Simulation summary

[SevenNet-l3i5 (machine-learned potential)] CuPdSn8 in C222, No. 21: enthalpy of formation = -0.12 eV atom⁻¹
[r2SCAN] Pb2SnF8 in C2/m, No. 12: enthalpy of formation = -2.67 eV atom⁻¹
[SOGGA11] Zn5Si in P-62m, No. 189: enthalpy of formation = 0.15 eV atom⁻¹
[PET-OMat-S (machine-learned potential)] MgLaNi2P2 in P-3m1: enthalpy of formation = -0.90 eV atom⁻¹
[PBEsol] ordered Mg0.75Cd0.25S0.75Se0.25 in Cm, No. 8: enthalpy of formation = -1.18 eV atom⁻¹
[HSE06] K2MoF5 in P4/mmm (remark: not the ground state; doubtful: two programs disagree under PBEsol): enthalpy of formation = -2.72 eV atom⁻¹
[LDA] AlCoCuNi in Pmmm, No. 47 (remark: doubtful: it includes the strain energy of another functional's geometry): enthalpy of formation = -0.30 eV atom⁻¹
[r2SCAN] InAl4NAs4 in R3m, No. 160: enthalpy of formation = -0.45 eV atom⁻¹